MnCr2MoO8 in Cmmm, orthorhombic by r2SCAN+U -> number of electrons in occupied 2p states per O atom 4.9, centroid of the occupied O 2p PDOS (EF = 0) -3.89 eV
LaMg2SnN in P4/mmm, tetragonal by r2SCAN -> number of electrons in occupied 5d states per La atom 2.3, centroid of the occupied La 5d PDOS (EF = 0) -2.92 eV, number of electrons in occupied 4f states per La atom 0.2, centroid of the occupied La 4f PDOS (EF = 0) -2.16 eV, number of electrons in occupied 5s states per Sn atom 1.5, centroid of the occupied Sn 5s PDOS (EF = 0) -7.50 eV
Cu2HgSiTe3S in Cm, monoclinic by r2SCAN+rVV10 -> number of electrons in occupied 3d states per Cu atom 9.8, band center ε_3d − E_VBM of occupied Cu states -2.33 eV, number of electrons in occupied 5d states per Hg atom 10, band center ε_5d − E_VBM of occupied Hg states -7.48 eV, number of electrons in occupied 3p states per Si atom 2.4, number of electrons in occupied 5s states per Te atom 1.8
La5PTe5 in C2/m, monoclinic by r2SCAN+rVV10 -> number of electrons in occupied 5d states per La atom 2.0, number of electrons in occupied 4f states per La atom 0.2, centroid of the occupied La 4f PDOS (EF = 0) -2.44 eV, number of electrons in occupied 3p states per P atom 3.8, centroid of the occupied P 3p PDOS (EF = 0) -2.66 eV, number of electrons in occupied 5s states per Te atom 1.6
SrAu2Zn2In in P-3m1, trigonal by r2SCAN -> number of electrons in occupied 5p states per In atom 3.0, centroid of the occupied In 5p PDOS (EF = 0) -3.47 eV
C8H14O12Sr2 in P21/c, monoclinic by r2SCAN+rVV10 -> number of electrons in occupied 1s states per H atom 0.5, band center ε_1s − E_VBM of occupied H states -5.48 eV, number of electrons in occupied 2p states per C atom 2.4, band center ε_2p − E_VBM of occupied C states -4.78 eV, number of electrons in occupied 2p states per O atom 4.9, band center ε_2p − E_VBM of occupied O states -2.89 eV
GaHf2Te4 in C2/m, monoclinic by r2SCAN+rVV10 -> number of electrons in occupied 5p states per Te atom 4.3, centroid of the occupied Te 5p PDOS (EF = 0) -3.40 eV
Sc3RuPd2Ge3 in Amm2, orthorhombic by r2SCAN -> number of electrons in occupied 3d states per Sc atom 1.8, centroid of the occupied Sc 3d PDOS (EF = 0) -2.10 eV, number of electrons in occupied 4d states per Ru atom 7.5, centroid of the occupied Ru 4d PDOS (EF = 0) -2.26 eV, number of electrons in occupied 4d states per Pd atom 9.2, centroid of the occupied Pd 4d PDOS (EF = 0) -3.65 eV
KFeMo2O8 in P-3m1, trigonal by r2SCAN+U -> number of electrons in occupied 3p states per K atom 6.0, band center ε_3p − E_VBM of occupied K states -10.79 eV, number of electrons in occupied 3d states per Fe atom 5.5, band center ε_3d − E_VBM of occupied Fe states -5.40 eV, number of electrons in occupied 4d states per Mo atom 3.4, band center ε_4d − E_VBM of occupied Mo states -3.43 eV
AcSb5O12 in R-3m, rhombohedral by r2SCAN -> number of electrons in occupied 5p states per Sb atom 1.2, band center ε_5p − E_VBM of occupied Sb states -3.71 eV, number of electrons in occupied 2p states per O atom 5.0, band center ε_2p − E_VBM of occupied O states -2.23 eV
Sr5Au2In in I4/mcm, tetragonal by r2SCAN -> number of electrons in occupied 5d states per Au atom 9.9, centroid of the occupied Au 5d PDOS (EF = 0) -4.82 eV, number of electrons in occupied 5s states per In atom 1.7, centroid of the occupied In 5s PDOS (EF = 0) -5.20 eV, number of electrons in occupied 5p states per In atom 3.5, centroid of the occupied In 5p PDOS (EF = 0) -1.06 eV
C4H12N2O13Sr2 in P-1, triclinic by r2SCAN+rVV10 -> number of electrons in occupied 1s states per H atom 0.5, band center ε_1s − E_VBM of occupied H states -5.02 eV